Simulation summary

Within LAK, a neutral missing S atom (next to 2 Hf and 1 Mo) in SnHf$_{2}$MoS$_{8}$ (C2/m) (24-atom simulation cell) is found to have a density of states within about 0.4 eV of the Fermi energy of 0.325 states/eV per atom.

Fe$_{2}$CoSn$_{3}$ (Cmmm) was studied in optPBE-vdW, where its density of states within about 0.4 eV of the Fermi energy equals 1.041 states/eV per atom, its spin polarisation in the vicinity of the Fermi level equals -44.58 % and its maximum atom-resolved spin moment equals 1.693 μB.